Calculated properties

Crystal	System	Functional	Remark	Result
(0001) surface of β-Si3N4 terminated by NH2 (6.0 nm⁻²) and NH (6.0 nm⁻²)	etch step (*N)2SnF2 + HCl(g) → (*N)SnClF2 + *NH (HCl breaking the Sn-N back bond; once the site has reacted with 1 HF; Sn in place of the reacting Si atom; the site also has a dative bond to *NH2), 1.50 nm² cell	RPBE//r²SCAN+rVV10	r2SCAN+rVV10 missed its lab check on barriers; a higher saddle may lie on the way; a lower path may exist	reverse barrier 2.89 eV
bare monoclinic ZrO2(-111)	reaction Zr(OCH3)4* + 4 H* (on O) → Zr vacancy holding 4 H + Zr(OCH3)4(g) at a top Zr atom (originally bonded to 6 O), 1.33 nm² cell	RPBE//r²SCAN+rVV10	not checked against measurements; a state may be metastable	desorption energy of the etch product 0.22 eV
amorphous In-Ga-Zn oxide (In:Ga:Zn = 1:3:2)	metal with a share of the trapped electrons at an O vacancy holding one H (charge -1; with two electrons trapped on metals)	HSE06 ΔSCF on r²SCAN geometries	not checked against measurements; a learned potential made the glass; without the cell's charged background, about 0.2 eV higher per unit of positive charge; some sites may ionize in a larger cell; some sites include a lasting rearrangement of the glass; most sites are probably less stable than at charge +1	core-level In 3d binding-energy shift (relative to its element's mean in the defect-free film, mean over 13 sites where that is In) -0.56 eV; core-level In 3d binding-energy shift (relative to its element's mean in the defect-free film, lowest of 13 sites where that is In) -1.10 eV; core-level In 3d binding-energy shift (relative to its element's mean in the defect-free film, highest of 13 sites where that is In) -0.20 eV; core-level In 3d binding-energy shift (relative to its element's mean in the defect-free film, mean over the 5 sites where it's bonded to 3 O) -0.62 eV; core-level In 3d binding-energy shift (relative to its element's mean in the defect-free film, mean over the 8 sites where it's bonded to 4 O) -0.52 eV; core-level Zn 2p binding-energy shift (relative to its element's mean in the defect-free film, mean over 11 sites where that is Zn) -0.22 eV
H_i in the interfacial region of SiO2 on Si(110)	4.4 Å into the amorphous SiO2 from interface 1, bonded to 1 O at charge +1, bonded to 1 Si at charge -1	r²SCAN	one site in one model; its rebonding leaves an atom further out short of a bond; its depth differs with its charge; the same calculation in HSE06 missed its lab check	effective correlation energy U (charge 0) -1.88 eV
tetragonal germanium oxide	N-N pair (N_O–N_O), charge 0, spin 1, about C2h symmetry, nucleus: Ge with 5 O at 1.86 to 1.92 Å and 1 N at 1.91 Å, 1.91 Å from the atom with the most spin, mean of 4 alike	r²SCAN on HSE06 geometries	-	quadrupole coupling eQVzz/h of ⁷³Ge 32.2 MHz; net spin on the atom (in its Voronoi cell) -0.008 electrons
Si vacancy near the SiO2/4H-SiC interface on the polar faces (model 3)	3.2 Å into the 4H-SiC from interface 1, the Si face, (0001), of 4H-SiC against SiO2, at a site bonded to 4 C	HSE	one site in one model; this method missed its lab check	isotropic C-13 hyperfine coupling of the atom with the most spin (charge state -3) 118.2 MHz
pristine (001) facet of m-HfO2	F atom (bonded to Mo; F-Mo 1.84 Å) of intact adsorbed MoF6, coverage 0.95 per nm²	PBEsol ΔSCF on r²SCAN+rVV10 geometries	not checked against measurements; the surface is metastable, as it has a lower form; partly dissociated, with a bond stretched by over 18%; at best metastable, as a reacted form is lower; a bond of the surface opens; less sure, as electrons probably drifted into a level that the hole pulls down	core-level F 1s binding-energy shift (relative to F bonded to Mo in gaseous MoF6) -2.53 eV
Ru(0001), with a quarter layer of O in hcp hollows (2×2)	band of the Hf-N stretch of N bonded to two C, Hf and Ru (mixed with the skeletal bend at N bonded to two C, Hf and Ru; one mode per cell) at the reacting site after the step Hf(NMe2)4 → Hf(NMe2)3* + NMe2*, 1.0 nm² cell	rev-vdW-DF2	the product may have lower forms	mean length of the stretching bonds 2.141 Å